Simulation summary

When the Fe_Co defect in Ti2MnRh2CoAl2 (P-4m2, #115) (1 out of 4) is calculated with PET-OMat-S (machine-learned potential), the substitution energy is 0.32 eV.